Computed values

compound  symmetry  system  theory  remark  result
Ga DB (Sb_2O back-bonded) near Al$_{2}$O$_{3}$/GaSb(001) with Ga termination  -  0.2 Å into the GaSb from interface 1, the upper cation-terminated (001) face of GaSb against Al2O3, total charge 0, reaction: Ga• + H2 → Ga-H + H  r2SCAN+rVV10 + transition-state theory with a kT/h prefactor  one path at one site in one model; the released atom ends up bonded, not free; not checked against measurements  decadic logarithm of the forward rate constant in 1/s, corrected for zero-point energy, at 125 °C -1.7; decadic logarithm of the forward rate constant in 1/s, corrected for zero-point energy, at 400 °C 4.5
isolated slab with 3 metal-atom layers built from bulk P42/nmc Hf$_{0.5}$Zr$_{0.5}$O$_{2}$ in the (101) orientation  -  indexed on a 3.6 × 3.6 × 5.2 Å cell, Hf and Zr in alternate planes, in-plane lattice relaxed, with areas as cut, bare  r2SCAN+rVV10  not checked against measurements; the film left that phase as it relaxed, and what it became depends on the search  lower principal in-plane strain from the bulk's lattice (positive if tensile) -5.15 %; higher principal in-plane strain from the bulk's lattice (positive if tensile) -3.75 %; energy gained by relaxing the in-plane lattice 125.3 meV per cation
first transition state in the aqueous oxidation of the Si-Si bond of Si(OH)3-SiH3 (a cluster model of silicon) by peracetic acid  -  3 further explicit waters, etchant at 1 mol/L, multistep oxidation; at this point: Si-O forms  ωB97M-V/SMD//B3LYP-D4  -  Si-Si Wiberg bond order (bond to the leaving group) 0.90; IAO atomic charge at the Si centre 1.51 e; IAO charge on the leaving Si 0.31 e; Wiberg bond index of the forming Si–O bond 0.19
amorphous Al$_{2}$O$_{3}$ film surface with an areal OH density of 7.2/nm²  -  reaction O-H* + MoO2Cl2 → O-MoO2Cl* + HCl at a full inhibitor layer of CF3C2H4SH (bound by CF3C2H4SH + OH* → C3H4SF3* + H2O; 2.7 per nm²), less one molecule per cell,, 1.11 nm² cell  HSE06-D3(BJ)//r2SCAN+rVV10  not checked against measurements; one patch of a glass that a learned potential made; the slab has a lower form  ΔE$_{rxn}$ (separated reactants → adsorbed products) -0.99 eV; reaction energy from the separated reactants to the separated products -0.67 eV
Mn-doped monoclinic ZrO$_{2}$ (P21/c) with Mn on 3.12% of cation sites and charge-compensating vacancies on 1.56% of O sites  -  stress-free, one quasi-random Zr31MnO63 cell  DFT (PBEsol)  not checked against measurements  shortest axis of the pseudocubic unit cell 5.134 Å; intermediate axis length of the pseudocubic unit cell 5.197 Å; longest pseudocubic lattice parameter 5.303 Å
Lu$_{3}$Ni$_{8}$Al  P6$_{3}$/mmc  r2SCAN structure  r2SCAN with spin–orbit coupling + Boltzmann transport with a constant mean free path  the same calculation in r2SCAN missed its lab check  single-band carrier concentration at 295 K from the absolute value of the mean R$_{H}$ 1.72 ×10²² cm⁻³; μ$_{H}$/λ at 295 K (mean free path λ in nm) 1.85 cm² V⁻¹ s⁻¹
(N, F) co-doped rutile TiO$_{2}$ with 1 N and 1 F on O sites in 16 formula units  -  lowest arrangement found, stress-free, space group Fmm2, the ideal rutile cell's axes a ≤ b  DFT-LDA  not checked against measurements  unit-cell dimension a 4.560 Å; lattice parameter b 4.560 Å; c-axis lattice constant 2.926 Å; V/f.u. 30.42 Å^3; max. cell-angle deviation from 90° 0.4 degrees
bare NbN(100)  -  recoil ejection of N from the surface, kick along the outward normal to the N atom, which has 5 N-Nb bonds to the surface and is outermost, 0.78 nm² cell at 0 K  r2SCAN meta-GGA  -  mean length of its N-Nb bonds to the surface (before the kick) 2.25 Å; Bader partial charge on the recoil nitrogen atom before it is kicked -1.65 e; mean Bader charge on the bonded Nb neighbors before the kick 1.69 e
clean monoclinic WO$_{3}$(001)  -  ordered monolayer of the phosphonic acid C11H25O4P (R-PO(OH)2 → RPO3H* + H*, R = 11-hydroxyundecyl, H* on a surface anion)  BEEF-vdW on rev-vdW-DF2 geometries  this kind of calculation missed its lab check; at one density or more, protons moved, so the layer isn't quite the equation's product  preferred areal density based on per-molecule energy (1.84 versus 3.69) 1.84 molecules/nm²
Li$_{5}$Sn$_{2}$  R$\bar{3}$m  r2SCAN structure  LAK + Boltzmann transport with a constant mean free path  not checked against measurements  [ρ(B) − ρ(0)]/ρ(0) (orbital, B ⊥ J, mean of three axes, Bλ = 100 T nm) 0.64 %; [ρ(B) − ρ(0)]/ρ(0) (orbital, B ⊥ J, mean of three axes, Bλ = 1000 T nm) 21 %; longitudinal orbital magnetoresistance Δρ/ρ at Bℓ = 100 T nm, averaged over three axes 0.37 %; longitudinal orbital magnetoresistance Δρ/ρ at Bℓ = 1000 T nm, averaged over three axes 15 %
the gas-phase dissociative electron attachment e⁻ + Si3H8 → Si2H5⁻ + SiH3  -  -  CCSD(T)//ωB97X-D3(BJ)  not checked against measurements  0 K thermochemical threshold energy 1.38 eV
β-SiC  -  Mo-on-Si substitution (MoSi), in its lowest form at each charge  DD-r2SCAN  not checked against measurements  triply degenerate eigenvalue of the elastic dipole tensor (q = 0, > 0 for dilatation of the crystal) 11.2 eV